DFT results

r2SCAN+U run on ZnVSi2O6 (C2/c, monoclinic) finished: distance to the next valence band of its spin = 0.00 eV
r2SCAN + spin-orbit coupling run on AcAlSeO6 (P312) finished: valence spin splitting = 110 meV, conduction spin splitting = 0.00 meV
r2SCAN run on La3Pd6Sn5 (Pmmn) finished: volume = 22.2 Å³/atom
r2SCAN run on Zr5Fe4Ag (P4/mmm) finished: absorption of a small sphere in water (400 to 700 nm) = 13 μm²/μm³, absorption of a small sphere in water (700 to 1350 nm) = 5.1 μm²/μm³
r2SCAN run on Ba5Sr6 (Immm) finished: log moment slope with log volume = -0.04, hydrostatic bulk modulus = 9.4 GPa
r2SCAN+rVV10 run on rubidium copper chromium sulfide Rb2CuCrS4 (Fddd, orthorhombic) finished: resistivity times mean free path along worst axis = 418 ×10⁻¹⁶ Ω m², spin polarisation of current = 100 %
r2SCAN run on calcium ruthenium nitride Ca3RuN3 (P6_3/m, hexagonal) finished: field gradient Vzz (Ca) = 5.09 ×10²¹ V/m², field gradient's asymmetry (Ca) = 0.31, quadrupole coupling size (Ca) = 5.02 MHz, highest NQR line (Ca) = 1.07 MHz, field gradient Vzz (Ru) = 3.97 ×10²¹ V/m², field gradient's asymmetry (Ru) = 0.40
r2SCAN+rVV10 run on LiAlTeSe (Cc, monoclinic) finished: field gradient Vzz (Li) = 0.068 ×10²¹ V/m², field gradient's asymmetry (Li) = 0.43, quadrupole coupling size (Li) = 0.066 MHz, highest NQR line (Li) = 0.034 MHz, field gradient Vzz (Al) = 0.198 ×10²¹ V/m², field gradient's asymmetry (Al) = 0.71